r²SCAN+rVV10 predicts that BaAuP (P63/mmc) has a nearest-neighbour bond length d(Au–P) of 2.55 Å and a nearest-neighbour bond length d(Ba–Au) of 3.40 Å.